When C on Si's site next to interstitial C in 4H-SiC [P63mc] (4H polytype, charge -1, spin 1/2, on the quasi-cubic site of Si, about Cs symmetry, nucleus: C with 3 C at 1.43 to 1.58 Å, part of the defect, 1.43 Å from the atom with the most spin) is calculated with hybrid DFT (HSE06), the A(¹³C) principal value (smallest in magnitude) is -18.1 MHz, the principal ¹³C hyperfine coupling constant of intermediate magnitude is -18.2 MHz, the largest-magnitude principal value of the ¹³C hyperfine tensor is -21.3 MHz and the core-polarization correction to the ¹³C Fermi-contact hyperfine coupling is 2.59 MHz.